crystal; space group; case; method; computed band gap [eV]
BeTlSbCl₆; P3; 2D form, 2 layers; HSE12s; 3.63
Ga3PAs2; Pm; -; B3LYP; 1.98